With AM05, we obtain for a neutral interstitial H atom in rhombohedral scandium(III) fluoride [R-3c] (simulation box of 32 atoms) a net μ_spin per cell of 1 Bohr magnetons and a max. atomic spin moment ms of 0.370 Bohr magnetons.

Calculations on Ga substituting for W (14-fold site) in W [Pm-3n] (1 in 32) with HSE06 yield a N(E) within ~0.4 eV of EF of 0.318 states/eV per atom.

With SOGGA, we obtain for a neutral interstitial O atom in CuZn15 intermetallic [P-6m2] (simulation box of 48 atoms) a N(E) within ~0.4 eV of EF of 0.200 states/eV per atom.

With r²SCAN, we obtain for a (100)-cut slab of tantalum tungsten oxide TaWO4 (~8 Å thick ({001} of the parent tetragonal lattice), outermost Ta replaced by Nb) a theoretical band gap of 0.00 eV.

Calculations on the (0001) surface plane of manganese carbide Mn3C2 [R-3c] (thickness t = 6.6 Å) with r²SCAN yield a WF of 4.87 eV.

With LDA, we obtain for a neutral Cu vacancy (8-fold site) in AgCu2Al intermetallic [P4mm] (simulation box of 32 atoms) a N(E) within ~0.4 eV of EF of 0.279 states/eV per atom.

Calculations on the titanium manganese telluride TiMnTe8 [P422] with PBEsol+DMFT yield a maximum PM-phase persistent d-shell moment of 2.483 Bohr magnetons and a maximum equal-time d-shell moment of 3.002 Bohr magnetons.

Calculations on a neutral Cs vacancy in Cs2MgPb intermetallic [Cmcm] (simulation box of 32 atoms) with r2SCANh yield a theoretical largest spacing between adjacent energy levels near the Fermi level of 0.209 eV, a net μ_spin per cell of 1 Bohr magnetons and a max. atomic spin moment ms of 0.119 Bohr magnetons.

With r²SCAN, we obtain for Cu3SbSe4 [Pmn21] a lattice parameter a of 7.968 Å, a lattice parameter b of 6.886 Å and a c of 6.595 Å.

Calculations on MnCo4 intermetallic [I4/m] with r2SCAN+rVV10 yield an E_form of -0.02 eV atom⁻¹.

With PBEsol, we obtain for Ga2AlAs2P [F222] a N(E) within ~0.4 eV of EF of 0.333 states/eV per atom.

With HSE06, we obtain for Rh substituting for Sn in Ca2SnO4 (dicalcium stannate) [Pbam] (1 out of 4) a theoretical largest spacing between adjacent energy levels near the Fermi level of 1.993 eV, a theoretical ε(lowest unoccupied) − ε(highest occupied) of 1.993 eV, a net μ_spin per cell of 1 Bohr magnetons and a max. atomic spin moment ms of 0.661 Bohr magnetons. When undoped Ca2SnO4 (Pbam) is measured, the band gap is 5.05 eV.

With HSEsol, we obtain for Ag4Cu intermetallic [Cmcm] a theoretical band gap of 0.00 eV.

With r²SCAN, we obtain for HgSeTeZn [C2] an electron band mass of 0.04 m0.

With BLYP, we obtain for a neutral Ti vacancy (site 3 of 4) in titanium vanadium silicide Ti9VSi6 [P312] (32-atom supercell, referenced to the pure elements) (remark: doubtful: it includes the strain energy of another functional's geometry) an energy of formation of 2.19 eV.

With optPBE-vdW, we obtain for Bi substituting for Sn (site 1 of 2) in sodium lithium tin bromide NaLiSn2Br6 [R3] (1 out of 6) a theoretical largest spacing between adjacent energy levels near the Fermi level of 1.908 eV and a theoretical ε(lowest unoccupied) − ε(highest occupied) of 0.000 eV.

Calculations on the barium bismuth oxide BaBi2O6 [P-31m] with PBEsol yield an E_form of -1.43 eV atom⁻¹.

Calculations on the (110) surface of PdNi2Sn4 [C2/m] (11.6 Å film) with HSE06 yield a N(E) within ~0.2 eV of EF of 0.445 states/eV per atom.

With HSE06, we obtain for Ge4Hf2O15SSn2 [Cm] (intermediate pair) a theoretical largest spacing between adjacent energy levels near the Fermi level of 1.970 eV and a theoretical ε(lowest unoccupied) − ε(highest occupied) of 1.970 eV.

With r2SCAN+D3(BJ), we obtain for a neutral Ag antisite on the Sn site in niobium silver tin carbide Nb4AgSnC2 [P-6m2] (32-atom supercell, referenced to the pure elements) an energy of formation of 0.06 eV.

With PBEsol, we obtain for the (110) surface plane of AuCuIn intermetallic [I4mm] (thickness t = 9.6 Å) (remark: doubtful) a N(E) within ~0.2 eV of EF of 0.310 states/eV per atom.

With HSE06, we obtain for S substituting for N (site 1 of 2) in Hf4N3Si [P63/mmc] (1 out of 18) (remark: doubtful: the k-mesh, or the interpolation on it, may be too coarse) a N(E) within ~0.4 eV of EF of 0.309 states/eV per atom.

Calculations on Hf substituting for Ru in B2 VRu [Pm-3m] (25% Hf) with r²SCAN yield a lattice parameter a of 3.038 Å, an average distance from the dopant site to its 8 nearest neighbors of 2.631 Å and a relative change in mean atomic volume of 5.325 %.

With MACE-MPA-0 (machine-learned potential), we obtain for the lanthanum yttrium bismuth antimonide La2Y3Bi4Sb [Imm2] a speed of sound (shear waves, polycrystal) of 1.960 km s⁻¹ and a Debye temperature from elastic constants of 200.9 K.